| formula | case | theory | remark | result |
|---|---|---|---|---|
| Si substituting for Ti at the coincidence interface of C54 TiSi2(001) with N-terminated TiN(111) | interfacial area of 1.38 nm² per antisite, 7:19 surface-cell matching, rotated 4.2°, strains of -3.1% and -3.6% applied to TiN, a the shortest and c the longest lattice axis | RPBE | the same calculation in r2SCAN missed its lab check; an idealized interface, with no sites tried inside the TiN; may depend strongly on the coverage; the fracture surfaces are metastable; the host has moments that may be an artifact; the conductor would break within itself first | Rice–Wang change in the work of separation per antisite atom on the TiN fracture surface (negative if embrittling) -3.29 eV |
| Ni in place of Si at the coincident-lattice interface between the Si-terminated (111) face of NiSi2 and the N-terminated (111) face of TiN | 1 antisite/0.88 nm², 7:12 surface-cell match, twist angle 10.9°, strain in TiN of -2.8% and -2.8% | r²SCAN | this method missed its lab check; an idealized interface, with no sites tried inside the TiN; the conductor would break within itself first; the fracture surfaces are metastable | Rice–Wang change in the work of separation per antisite atom on the NiSi2 fracture surface (negative if embrittling) -0.67 eV; ΔW_sep, antisite on the NiSi2 fracture surface, per unit area -0.12 J/m2 |